Calculations on Sc on Zr's site next to Ta on Zr's site in monoclinic ZrO2 in P21/c (charge 0, atom: Ta with 7 O at 1.94 to 2.24 Å, part of the defect) with r2SCAN ΔSCF (remark: such values missed their lab check, which had only other elements; the frozen core may make Ta's shifts 10 to 20% too large) yield a Ta 4f BE shift referenced to the tantalum-on-zirconium defect with charge +1 of -0.24 eV, a Ta 4f initial-state CLS vs. Ta_Zr (q = +1) of -0.24 eV and a final-state contribution to the Ta 4f core-level shift relative to Ta on the Zr site in charge state +1 of 0.00 eV.